Computed values

When an O atom (bonded to 2 Ga and 1 Zn; 3.54 Å from the defect) at an O vacancy (charge 0; the missing O was bonded to 1 In, 1 Ga and 2 Zn; nearest metals In at 1.7 Å, Zn at 1.9 Å, Zn at 2.1 Å, Ga at 2.6 Å and In at 3.3 Å) in amorphous-phase InGaZnO₄ is calculated with HSE06 on r2SCAN geometries (remark: such values missed their lab check; a learned potential made the glass), the oxygen-17 quadrupolar coupling C_Q is 3.44 MHz.